When gaseous Mo(dmae)2 (name: bis(2-dimethylaminoethoxo)molybdenum) is calculated with ωB97M-V//ωB97X-D3(BJ) (remark: a ground state's spin is unsure), the cation relaxation energy (E$_{relaxed}$ − E$_{neutral}$ geometry) is -0.76 eV.

When gaseous S(OH)2 (name: dihydroxosulfur) is calculated with ωB97X-D3(BJ), the distance from central S to ligand O is 1.638 angstrom and the ∠O–S–O is 103 degrees.

When glide on (111) with slip vector 1/6[11$\bar{2}$] in silicon carbide (SiC) [#216] (cut through the narrowly spaced double layer, i.e. the glide set) is calculated with PBEsol on r2SCAN geometries (remark: not checked against measurements), the γ$_{usf}$ with in-plane atomic positions held fixed and relaxation along the plane normal is 2910 mJ/m² and the generalised stacking fault energy at complete slip, with relaxation restricted to the normal direction is -2.6 mJ/m².

When W(CO)6 adsorbed on a full inhibitor layer of (dimethylamino)trimethylsilane (bound by SiMe3(NMe2) + H* → SiC3H9* + C2H7N; 2.8 per nm²) on a-SiO$_{2}$ slab with 4.1 surface OH per nm² (1.45 nm² surface unit cell) is calculated with transition-state theory on optB88-vdW//r2SCAN+rVV10 (remark: not checked against measurements; one patch of a glass that a learned potential made; the slab has a lower form; with estimated vibrations), the Arrhenius activation energy E$_{a}$,des for desorption of the intact molecule, T = 250 °C is 0.62 eV, the log10 k$_{des}$ (k$_{des}$ in s⁻¹) for desorption of the intact molecule at 150 °C is 9.1, the log10 k$_{des}$ (k$_{des}$ in s⁻¹) for desorption of the intact molecule at 250 °C is 10.5 and the log10 k$_{des}$ (k$_{des}$ in s⁻¹) for desorption of the intact molecule at 350 °C is 11.5.